First-principles data

PET-OMat-S (machine-learned potential) gives AlB2-type VB2 (P6/mmm) a lowest optical phonon frequency at Γ (imaginary shown as negative) of 457.4 cm-1.
GFN1-xTB (tight binding) gives wurtzite AlP (P63mc, hexagonal) (+1% uniaxial strain along [1-100]) a lowest optical phonon frequency at Γ (imaginary shown as negative) of 93.64 cm-1.
MACE-MPA-0 (machine-learned potential) predicts that Ir8Ge3Si (Pmm2) has a lowest optical phonon frequency at Γ (imaginary shown as negative) of -99.25 cm-1.
LDA predicts that ZnCdTe2 (P3m1, trigonal) (+1.5% biaxial strain in the (0001) plane) has a lowest optical phonon frequency at Γ (imaginary shown as negative) of 34.85 cm-1.
MACE-MPA-0 (machine-learned potential) predicts that AlIrRuTi (P4mm, tetragonal) (+2.4% biaxial strain in the (110) plane) has a lowest optical phonon frequency at Γ (imaginary shown as negative) of 111.1 cm-1.
SevenNet-l3i5 (machine-learned potential) gives GaIn2As3 (Imm2, orthorhombic) (+1% biaxial strain in the (001) plane) a lowest optical phonon frequency at Γ (imaginary shown as negative) of 57.55 cm-1.
PET-MAD-S 1.6 (machine-learned potential) gives a 2D form of SnS2 a lowest optical phonon frequency at Γ (imaginary shown as negative) of 190.7 cm-1.
PET-OMAD-S (machine-learned potential) predicts that TaW (Cmmm) (-3% uniaxial strain along [100]) has a lowest optical phonon frequency at Γ (imaginary shown as negative) of 127.8 cm-1.
r2SCAN predicts that Na2ThF6 (P-62m) has a lowest optical phonon frequency at Γ (imaginary shown as negative) of -56.04 cm-1, a mean high-frequency relative permittivity of 2.292, an orientationally averaged refractive index in the long-wavelength limit of 1.514 and a birefringence Δn (n_e − n_o) of 0.046.
optB88-vdW predicts that InAlAsBi (P3m1, trigonal) has a lowest optical phonon frequency at Γ (imaginary shown as negative) of 32.53 cm-1.
optB88-vdW gives ZrSSe (P3m1) a lowest optical phonon frequency at Γ (imaginary shown as negative) of 110.2 cm-1.
PET-OMat-S (machine-learned potential) gives Mn2CaBaO6 (Fm-3m, cubic) (remark: not the ground state) a lowest optical phonon frequency at Γ (imaginary shown as negative) of -161.9 cm-1.
PET-OMat-S (machine-learned potential) predicts that Al2ScBiO6 (R3, rhombohedral) has a lowest optical phonon frequency at Γ (imaginary shown as negative) of 132.9 cm-1.
PET-OMAD-S (machine-learned potential) gives AuHg (P63/mmc) a lowest optical phonon frequency at Γ (imaginary shown as negative) of 70.59 cm-1.
PET-MAD-S 1.6 (machine-learned potential) predicts that Ni3CoSi8 (Pmmm, orthorhombic) (+2% biaxial strain in the (001) plane) has a lowest optical phonon frequency at Γ (imaginary shown as negative) of 136.5 cm-1.
PBE predicts that NiAs-type BiRh has a lowest optical phonon frequency at Γ (imaginary shown as negative) of 95.66 cm-1.